Calculated properties

Q: What does PET-MAD (a learned potential) give for O_ads on Pt(111) covered with one monolayer of Ir (strain = -2.7%)?
A: The O adsorption energy at 1/4 ML is -3.36 eV, the O adsorption energy from 1/4 to 1/2 ML is -2.76 eV, the O adsorption energy from 1/2 to 1 ML is -1.13 eV and the upright O vibration at 1/4 ML is 542 cm⁻¹.

Q: What does PET-MAD (a learned potential) give for C hopping along Si⁰-Si³⁺-O at a Si(110)/SiO2 interface, model G (entry 7: Si-Si 2.42 Å, Si-O-Si 128°) at +4.0% strain?
A: The formation energy relative to the atom in crystalline Si is -0.749 eV and the energy change in the hop is 3.96 eV.